Simulation summary

bare, unpassivated (10-10) GaN, F atom (bonded to Ga of the surface; F-surface Ga 1.78 Å) of reacted SF6 (split into F3S (on N), F (on N) and 2 × F (on Ga)), 1.01 nm⁻² coverage by r2SCAN on r2SCAN+rVV10 geometries (remark: other products may be lower) => Bader effective charge of fluorine in the ground state -0.72 e, final-state Bader charge of F, including the core-hole charge 0.01 e, number of electrons gained by the adsorbate on core-hole formation from Bader analysis, which overestimates the charge transfer 0.23
monoclinic ZrO2(010) slab contacted on both sides by TiN(001), with a surplus of 5.5 O atoms nm⁻², added F atom (bonded to 5 Ti at 2.18 to 2.41 Å; in the electrode's outer plane) at F on N's site (in the electrode's outer plane) in a stack by r²SCAN (remark: one small model of the interface) => Bader atomic charge Q_B(F) in the electronic ground state -0.86 e
hydroxylated (001) face of monoclinic-phase HfO2 bearing 7.6 bridging OH groups per square nanometer, F atom (bonded to N; one of 3 alike) of intact adsorbed NF3, 0.95 nm⁻² coverage by r2SCAN on r2SCAN+rVV10 geometries (remark: at best metastable, as a reacted form is lower; less sure, as electrons probably drifted into a level that the hole pulls down) => final-state Bader charge of F, including the core-hole charge 0.21 e, number of electrons gained by the adsorbate on core-hole formation from Bader analysis, which overestimates the charge transfer 0.29
bare W(110) surface, F atom (bonded to 2 W of the surface; one of 2 alike) of the adsorbed product of the step WF5* → WF4* + F* (earlier: WF6 dissociates at its bond to F), 0.88 nm⁻² coverage by r2SCAN on r2SCAN+rVV10 geometries (remark: the product may have lower forms) => Bader effective charge of fluorine in the ground state -0.71 e, final-state Bader charge of F, including the core-hole charge -0.05 e, number of electrons gained by the adsorbate on core-hole formation from Bader analysis, which overestimates the charge transfer 0.42
AlN(0001), with three F for every four top Al atoms, surface F atom (bonded to Al, and to Si of the adsorbate; 0.1 Å above the adsorbate-free surface's top heavy atom) beside reacted SiMe3Cl (split into C3H9Si (on F) and Cl (on Al)), coverage 1.00 per nm² by r2SCAN on r2SCAN+rVV10 geometries (remark: the slab has an unscreened polarization field; other products may be lower) => Bader effective charge of fluorine in the ground state -0.91 e, final-state Bader charge of F, including the core-hole charge -0.09 e
bare, unpassivated (100) MgO, F atom (bonded to Cl) of intact adsorbed ClF3, 0.71 nm⁻² coverage by r2SCAN on r2SCAN+rVV10 geometries (remark: at best metastable, as a reacted form is lower; less sure, as electrons probably drifted into a level that the hole pulls down) => final-state Bader charge of F, including the core-hole charge 0.08 e, number of electrons gained by the adsorbate on core-hole formation from Bader analysis, which overestimates the charge transfer 0.49
one fluorine atom introduced into the amorphous Ti47N33O20 structure, single cell, lowest-energy site, Ti neighbors at 2.05, 2.23 and 2.25 Å by r²SCAN (remark: a most stable site has a host atom moved to another place, and a lower one may have been missed; a learned potential made the glass) => atoms-in-molecules (AIM) net charge on the F atom -0.81 e, approximate partial molar volume of fluorine (per atom) 10.7 Å³, change in supercell magnetic moment upon F insertion 1.49 Bohr magnetons, greatest distance moved by a host atom (one of the oxygen atoms) 2.69 Å
bare rutile TiO2(110), F atom (bonded to 3 Ti of the surface) of reacted MoF6 (split into F4MoO (with O from the slab, on O and Ti) and 2 × F (on Ti)), coverage 0.87 per nm² by r2SCAN on r2SCAN+rVV10 geometries (remark: other products may be lower) => Bader effective charge of fluorine in the ground state -0.77 e, final-state Bader charge of F, including the core-hole charge -0.04 e, number of electrons gained by the adsorbate on core-hole formation from Bader analysis, which overestimates the charge transfer 0.16
one fluorine atom introduced into the amorphous Ru72B28 structure, single cell, most stable site, neighbours Ru 2.16, 2.23, 2.31, 2.37, 2.58 Å by r²SCAN (remark: a most stable site has a host atom moved to another place, and a lower one may have been missed; a learned potential made the glass) => atoms-in-molecules (AIM) net charge on the F atom -0.71 e, approximate partial molar volume of fluorine (per atom) 11.5 Å³, greatest distance moved by a host atom (one of the boron atoms) 2.70 Å
ordered Hf0.5Zr0.5O2 (Pc, no. 7), pair made of hafnium-site scandium and oxygen-site fluorine, polar orthorhombic phase, Hf and Zr in alternate (001) planes, charge 0, on the O site with 2 Hf at 2.04 to 2.13 Å and 1 Zr at 2.17 Å, atom: F with 1 Sc at 2.15 Å, 1 Hf at 2.25 Å, 1 Zr at 2.28 Å and 4 O at 2.49 to 2.76 Å, part of the defect by r²SCAN => ground-state partial charge on fluorine from Bader analysis -0.81 e
pristine hexagonal La2O3(0001), F atom (bonded to 3 La of the surface; F-surface La 2.36 to 2.98 Å) of reacted XeF2 (split into Xe (on La) and 2 × F (on La)), 0.83 nm⁻² coverage by r2SCAN on r2SCAN+rVV10 geometries (remark: other products may be lower) => Bader effective charge of fluorine in the ground state -0.81 e
uncovered (111) face of Y2O3 in its bixbyite form, F atom (in F5Mo; bonded to Mo; F-Mo 1.86 Å) of reacted MoF6 (split into F5Mo (on O and Y) and F (on Y)), 0.52 nm⁻² coverage by r2SCAN on r2SCAN+rVV10 geometries (remark: other products may be lower) => Bader effective charge of fluorine in the ground state -0.58 e
bare wurtzite ZnO(10-10), F atom (in F5Mo; bonded to Mo; F-Mo 1.83 Å) of reacted MoF6 (split into F5MoO (with O from the slab, on Zn) and F (on Zn)), coverage 0.75 per nm² by r2SCAN on r2SCAN+rVV10 geometries (remark: other products may be lower) => Bader effective charge of fluorine in the ground state -0.56 e
bare (010) β-Ga2O3, F atom (bonded to 2 Ga of the surface) of reacted SiF4 (split into F3Si (on Ga and O) and F (on Ga)), 0.73 nm⁻² coverage by r2SCAN on r2SCAN+rVV10 geometries (remark: the surface is metastable, as it has a lower form; other products may be lower) => Bader effective charge of fluorine in the ground state -0.73 e, final-state Bader charge of F, including the core-hole charge 0.00 e, number of electrons gained by the adsorbate on core-hole formation from Bader analysis, which overestimates the charge transfer 0.25
α-cristobalite SiO2(101) with 4.9 F per nm², surface F atom (bonded to C of the adsorbate; 0.3 Å above the adsorbate-free surface's top heavy atom) beside reacted CF2 (turned into CF3 (with F from the slab, on Si)), coverage 0.61 per nm² by r2SCAN on r2SCAN+rVV10 geometries (remark: other products may be lower) => Bader effective charge of fluorine in the ground state -0.65 e, final-state Bader charge of F, including the core-hole charge 0.07 e
one fluorine atom introduced into the amorphous Ru80P20 structure, in one cell, at the highest saddle of the easiest endless path, with nearby atoms Ru 2.00, Ru 2.12, P 2.16 Å away by r²SCAN (remark: a learned potential made the glass) => atoms-in-molecules (AIM) net charge on the F atom -0.74 e, approximate partial molar volume of fluorine (per atom) 13.9 Å³, greatest distance moved by a host atom (one of the phosphorus atoms) 1.25 Å